compound	space group	case	functional	specific surface energy [J/m^2]
tetragonal TbAg2Si2	I4/mmm, #139	(112)-oriented surface, top layer Si, then TbAg2	r2SCAN	1.17
rhombohedral Sr3In(BO3)3	R-3, #148	(31-42)-oriented surface, top layer SrO (out of Sr3B3O5), then O, O, Sr2B3O4 (out of Sr3B3O5) and 2 O	r2SCAN	1.17
tetragonal Ba4SrCa4	I4/mmm, #139	(101)-oriented surface, top layer 2 Ca, then Ba	r2SCAN	0.40
monoclinic Ca2AlTaO6	P2_1/c, #14	(10-1)-oriented surface, top layer 2 O, then O	r2SCAN	1.62
monoclinic ZrCl4 (zirconium chloride)	P2/c, #13	(010)-oriented surface, top layer 2 Cl, then Zr	r2SCAN+rVV10	0.10
orthorhombic LiSrSb	Pnma, #62	(001)-oriented surface, top layer Sr, then Sb	r2SCAN+rVV10	0.82
Ag5SiO4	Pnnm	(010) surface, ending in O over 2 O	r2SCAN	0.62
Rb2Se5	P212121	(100) surface, ending in half a plane of Se over Rb	r2SCAN+rVV10	0.33
orthorhombic CoC4N2H4Cl2	Cmmm, #65	(010)-oriented surface, top layer 2 H, then Cl	r2SCAN+rVV10	0.16
monoclinic Ca2NbN3	C2/c, #15	(110)-oriented surface, top layer Ca, then N and Ca	r2SCAN	1.34
monoclinic CaBiO3	P2_1/c, #14	(10-1)-oriented surface, top layer O, then O and O	r2SCAN	0.82
tetragonal Sr3Ga2O6	I4/mmm, #139	(101)-oriented surface, top layer GaO, then O	r2SCAN	0.93